* antiparallel bilayer of GaSe-type AlS on H-MoTe2 in AbA AccA stacking, sites lettered from the bottom, anions in capitals, strained to a common lattice: HSE06-D3(BJ) on r2SCAN+rVV10 geometries (remark: not checked against measurements; sensitive to the layer spacing, which this method didn't relax) energy relative to AbA BaaB stacking 109.61 meV per unit cell
* gaseous RuO3(OH)2: ωB97X-D3(BJ) (remark: a species has a lower, rearranged form) dipole moment μ 1.72 D
* bare TiN(100), reaction [Cl]* + Ru(EtCp)2 → EtCp* + [Cl]Ru(EtCp) (Ru(EtCp)2 = bis(ethylcyclopentadienyl)ruthenium) at a full inhibitor layer of chlorotrimethylsilane (bound by SiMe3Cl → SiC3H9* + Cl*; 2.2 per nm²), less one molecule per cell,, 1.78 nm² cell, gas at 10 Pa: transition-state theory on optB88-vdW//r2SCAN+rVV10 (remark: not checked against measurements; no saddle was found; the products lie above the transition state; with estimated vibrations) log10 of the site-normalized net reaction rate in s⁻¹ at 150 °C, with competing channels neglected -23.8, log10 of the site-normalized net reaction rate in s⁻¹ at 250 °C, with competing channels neglected -16.0, log10 of the site-normalized net reaction rate in s⁻¹ at 350 °C, with competing channels neglected -12.1
* adsorbed C atom on O-precovered Ru(0001), O precoverage 3.9 × 10¹⁴ cm⁻², 1.02 nm² cell: rev-vdW-DF2 total net Bader charge summed over the adsorbate atoms -0.63 e, work function change upon adsorption, ΔΦ 0.23 eV, upper end of the adsorbate's harmonic vibrational spectrum 583 cm⁻¹
* third intermediate in the aqueous cleavage of the Si-N bond of Si(OH)3-NHCH3 (a cluster model of SiCN) by F⁻, 3 further explicit waters, etchant at 1 mol/L, associative path; at this point: adduct: ωB97M-V/SMD//B3LYP-D4 Wiberg bond index (WBI) for the Si-N bond to the departing group 0.37, IAO atomic charge at the Si centre 1.86 e, q_IAO(leaving N) -0.62 e, Wiberg bond index of the newly formed Si–F bond 0.48
* the gas-phase dissociation RuCpCl(CO) → RuCp(CO) + Cl: PBE0-D3(BJ)//ωB97X-D3(BJ) (remark: not checked against measurements) bond dissociation energy at 0 K 4.03 eV
* polar o-Hf0.5Zr0.5O2 co-doped with cation-site Y (6.25%) and anion-site F (3.12%), stress-free, one quasi-random Hf15Zr15Y2O62F2 cell, single domain, axis 1 the long one and 3 along the polarization as counted from fluorite: r2SCAN+rVV10 (remark: not checked against measurements) piezoelectric coefficient d33 -2.4 pm/V, piezoelectric coefficient d31 -2.3 pm/V, piezoelectric coefficient d32 -2.4 pm/V, piezoelectric coefficient d15 -2.6 pm/V, piezoelectric coefficient d24 7.4 pm/V, piezoelectric strain coefficient d33,f of a laterally clamped film, along c -3.86 pm/V
* Mo growth on Mo(110) by thermal ALD, half-cycle A: Mo(C6H6)2, half-cycle B: (CH3)2NNH2, doses: 10 Pa for 2 s then 100 Pa for 10 s, with 5 s purges: a mean-field microkinetic model on RPBE//rev-vdW-DF2 (worse than guessing on published processes) (remark: this model missed its lab check; the model has no sink for the precursor's carbon, so any that stays limits growth; saturation is unsure, as dense layers rebuild the surface; no growth of Mo, with solid C favoured; that may be false, as this functional puts deposition too far uphill; the precursor alone deposits more if its residues can form a compound) net growth per cycle of molybdenum at a deposition temperature of 400 °C 0.00 atoms/nm²
* antipolar orthorhombic (Pbca) HfO2 doped with 6.25 cat.% Be, charge-compensated by oxygen vacancies on 3.12% of the O sites, stress-free, one quasi-random Hf30Be2O62 cell: GGA-PBEsol (remark: not checked against measurements) pseudocubic lattice parameter, shortest axis 5.008 angstrom, intermediate edge length of the pseudocubic cell 5.064 angstrom, longest pseudocubic axis 5.188 angstrom
* monoclinic HfO2 [P21/c], Si on Hf's site, charge 0: r²SCAN Bader charge of one O atom 3.4 Å from the defect center (lower value of the 2 types at that distance) -1.36 e, Bader charge of one O atom 3.4 Å from the defect center (higher value of the 2 types at that distance) -1.29 e, q_Bader(Hf) for one atom 3.4 Å from the defect center 2.65 e, q_Bader(Hf) for one atom 3.5 Å from the defect center 2.66 e, q_Bader(O) for one atom 3.5 Å from the defect center -1.29 e, q_Bader(Hf) averaged over 2 atoms 3.6 Å from the defect center 2.66 e
* wurtzite Al0.67Sc0.33N with Ti on 18.8% of the cation sites and compensating vacancies on 6.25% of the cation sites, stress-free, one quasi-random Al20Sc16Ti9N48 cell: r2SCAN+rVV10 crystal volume per cation-sublattice site 22.75 Å3, lattice parameter ratio c/a 1.301, mean dimensionless internal parameter, u 0.4656
* full-Heusler Au2ScAl, (001) top surface, current in that plane and perpendicular to [110], single crystal with fully diffuse surfaces: r2SCAN + a Boltzmann size-effect model (remark: not checked against measurements; its bulk resistivity comes from a calculation that missed its lab check; the phonons aren't converged; the lattice has imaginary phonons at 295 K in one or more functionals) 295 K resistivity of a 5 nm-thick film 50.0 micro-ohm cm, 295 K resistivity of a 10 nm-thick film 46.0 micro-ohm cm, 295 K resistivity of a 20 nm-thick film 44.2 micro-ohm cm
* substitutional O at the Mo site 3.1 Å below the Si-terminated (112) surface of tetragonal MoSi2, O relaxes off the site: rev-vdW-DF2 vertical position of O above the clean surface's outermost atoms -2.37 angstrom, off-site displacement of O 1.28 angstrom, distance from the oxygen atom to its nearest silicon neighbor 1.80 angstrom, net Bader charge of O -1.70 e, largest atomic displacement in the host lattice 0.46 angstrom
* amorphous InGaZnO4 with 6.9 OH per nm², C atom (in C5HF6O2; bonded to 3 F and C; one of 2 alike) of reacted hexafluoroacetylacetone (enol) (split into C5HF6O2 (on Ga) and H (on O)), coverage 0.86 per nm²: HSE06 ΔSCF on r2SCAN+rVV10 geometries (remark: not checked against measurements; one small patch, and a learned potential made the glass; the surface is metastable, as it has a lower form; other products may be lower; less sure, as electrons probably drifted into a level that the hole pulls down) C 1s core-level shift with respect to the C atom of gaseous hexafluoroacetylacetone that is bonded to 3 F and C and lies 1.32, 1.34, 1.35 and 1.54 Å from its heavy neighbours -1.16 eV
* molybdenite (MoS2) [P63/mmc, no. 194], H_i–Cl_S complex, 2H polytype, at the measured lattice, charge 0: r²SCAN (remark: such values missed their lab check, which had only other elements) initial-state Mo 3d core-level shift (CLS) in binding energy vs. pristine bulk, mean over 2 atoms 3.9 Å from the defect centre -0.03 eV, initial-state S 2p core-level shift (CLS) in binding energy vs. pristine bulk, mean over 2 atoms 4.5 Å from the defect centre -0.16 eV, initial-state chemical shift of the sulfur 2p binding energy for one atom 4.6 Å from the centre of the defect, referenced to the perfect lattice 0.09 eV, initial-state Mo 3d core-level shift (CLS) in binding energy vs. pristine bulk, mean over 2 atoms 4.9 Å from the defect centre -0.11 eV
* Ir [Fm-3m, no. 225], under a constant hydrostatic tension of 2 GPa, in tension along [100], other stresses relaxed, stress and strain counted from the hydrostatic state: r²SCAN (remark: past the first instability in r2SCAN) volume change at 12.5% tensile strain 6.4 %, volume change at 15% tensile strain 7.6 %, volume change at 17.5% tensile strain 8.8 %, volume change at 20% tensile strain 10.1 %, volume change at 22.5% tensile strain 11.4 %, volume change at 25% tensile strain 12.6 %